Computed values

defect stannite zinc thiogallate, (101) slab, slab thickness = 9.3 Å by DFT-PBEsol -> mean nearest-neighbour (NN) spacing 2.222 Å, vertical distance between the film's topmost and bottommost nuclei 8.413 Å, shortest interatomic distance 2.143 Å
NbP (I41md), Se substituting for P, 1 in 18 by SevenNet-0 (machine-learned potential) -> ΔE_sub 0.56 eV
MgCuAl2, (001) surface slab, about 14 Å thick, with cadmium in place of the outermost aluminum by DFT (LDA) -> electronic DOS in a window of about ±0.2 eV centered on the Fermi energy 0.387 states/eV per atom
CdZn2In2O6 (R3m), neutral Zn-on-In antisite (5-fold site), 44-atom cell by DFT-PBE -> mean outward displacement of first-shell atoms from the defect site 0.000 Å, largest displacement of a host atom 0.262 Å
TiCuSb (#194) by WC (remark: doubtful: it includes the strain energy of another functional's geometry) -> formation enthalpy -0.19 eV atom⁻¹
PtSn4 (#68), (110) slab, slab thickness = 8.3 Å by SevenNet-l3i5 (machine-learned potential) -> E_surf 0.42 J/m^2
Zr3Ta3Mo2Si4 (Amm2), Mn substituting for Mo (next to 1 Mo, 4 Si, 6 Ta and 4 Zr), 1 in 4 by DFT-PBEsol -> cell parameter a 5.103 Å, lattice constant b 8.663 Å, c 8.846 Å, mean distance between the dopant and its 15 nearest neighbours 3.013 Å, change in cell volume per atom -0.343 %
ZrSi2 (zirconium disilicide) (#63), neutral vacancy on the Si sublattice (next to 2 Si and 6 Zr), simulation box of 30 atoms by rSCAN -> electronic DOS in a window of about ±0.4 eV centered on the Fermi energy 0.241 states/eV per atom